When a ReAl12(001) slab [Im-3] (7.5 Å thick film) is calculated with HSE06, the calculated band gap Eg is 0.0 eV.
When Ga2Mg5Bi [I4/mmm] is calculated with r2SCAN, the formation energy from the elements is -0.1 eV per atom.
We ran HSE06 on a CaAu4Ag2(101) slab [I4/mmm] (12.8 Å thick film) and found that its calculated band gap Eg is 0.0 eV.
We ran PET-OMat-S (machine-learned potential) on a neutral Lu vacancy (8-fold site) in Lu5Si3 [P63/mcm] (32-atom cell, Lu-rich) and found that its formation energy is 2.1 eV.
When the (11-20) surface of InCuGa2O4 [P-6m2] (6.0 Å film) is calculated with SevenNet-0 (machine-learned potential) (remark: doubtful: the cells may differ in a second way, such as a distortion that only some of them made, so their differences needn't come from the stated change), the surface energy is 0.6 J m⁻².
We ran rev-vdW-DF2 on BiSb3Se4Te2 [Cm] and found that its volume per atom is 29 A^3/atom.
We ran DD-r2SCANH on Al3PAsSb [P1] and found that its calculated largest eigenvalue gap in the neighborhood of the Fermi level is 1.534 eV and its calculated E_LUMO − E_HOMO is 1.534 eV.
We ran r2SCAN on manganese substituting for nickel (MnNi) in LaNi2Al5 [Immm] (substitution level 1/8) and found that its D(E) averaged from about 0.4 eV below to about 0.4 eV above EF is 0.351 states/eV per atom, its spin polarization P close to the Fermi level is -7.50 %, its net magnetic moment of the simulation cell (spin only) is 2.581 Bohr magnetons and its maximum local spin moment is 2.904 Bohr magnetons.
When barium substituting for strontium (BaSr) in Sr2ScPd7P3 [I-4m2] (substitution level 1/4) is calculated with HSE12s, the D(E) averaged from about 0.4 eV below to about 0.4 eV above EF is 0.342 states/eV per atom.
We ran r2SCAN on Y2TeSe2 [C2/m] and found that its volume per atom is 31 A^3/atom.
When a Ti2WRu(110) slab [P4/mmm] (6.5 Å thick film) is calculated with r2SCAN, the workfunction is 4.6 eV.
We ran r2SCAN+rVV10 on neutral boron in an interstitial position (B_i) in SnBiSe [P3m1] (24-site supercell) and found that its calculated E_LUMO − E_HOMO is 0.000 eV.
When Ti2MoNi [P4/mmm] is calculated with HSE06 (remark: doubtful: it includes the strain energy of another functional's geometry), the formation energy from the elements is -0.2 eV per atom.
We ran mBEEF on BaAl2S4 [P4/nbm] and found that its effective mass of electrons is 0.70 m_e.
We ran MACE-MPA-0 (machine-learned potential) on Rb10CuAuO4Te2 [I4/mmm] and found that its volume per atom is 34 A^3/atom.
We ran LDA on half-Heusler MnRhSb and found that its D(E) averaged from about 0.2 eV below to about 0.2 eV above EF is 0.648 states/eV per atom, its average band velocity magnitude at EF is 3.889 10⁵ m/s, its spin polarization P close to the Fermi level is 27.34 % and its maximum local spin moment is 3.293 Bohr magnetons.